CH2C(O)CHCCHC on Rh(111) by rev-vdW-DF2 => d_min(C–Rh), adsorbate C to surface Rh 1.95 Å, d_min(O–Rh), adsorbate O to surface Rh 2.04 Å, largest C-C bond length inside the adsorbate 1.47 Å, C–O bond length in the adsorbate 1.31 Å
CH3NC(CH3)NCH2 adsorbed on Al/Rh-terminated RhAl(110) by rev-vdW-DF2 => d_min(C–Rh), adsorbate C to surface Rh 2.16 Å, d_min(N–Al), adsorbate N to surface Al 1.99 Å, d_min(N–Rh), adsorbate N to surface Rh 2.22 Å, longest C-N bond length in the adsorbate 1.47 Å, internal C-C bond length of the adsorbate 1.50 Å